First-principles data

formula; case; method; remark; result
hydroxylated α-cristobalite SiO₂(101) (single silanols, 4.9 OH/nm²); "reaction O-Si(SiCl3)Cl2* + H2O + NH3 → O-Si(SiCl3)Cl(OH)* + NH3·HCl (co-reactant's ligand exchange; following O-H* + Si2Cl6 → O-Si(SiCl3)Cl2* + HCl; the grafted Si is bonded to one O of the surface; SiCl3 = trichlorosilyl), 1.63 nm² cell"; HSE06-D3(BJ)//r2SCAN+rVV10; not checked against measurements; "joint adsorption energy of both molecules before reaction, negative if bound -1.26 eV; ΔE_rxn from separated reactants to products still adsorbed on the surface -2.21 eV"
β-Si3N4(0001) with 6.0 NH2 and 6.0 NH per nm²; etch step (*N)2(*NH)Si(NH2) + HF(g) + HF(g) → (*N)(*NH)SiF(NH2) + *NH + HF(g) (HF breaking the Si-N back bond (to *N), with a second HF as the proton's relay), 1.50 nm² cell; rev-vdW-DF2//r2SCAN+rVV10; "not checked against measurements; a proton is already shared or passed in the adsorbed state"; ΔE_co-ads of the two molecules prior to reaction (negative means binding) -1.50 eV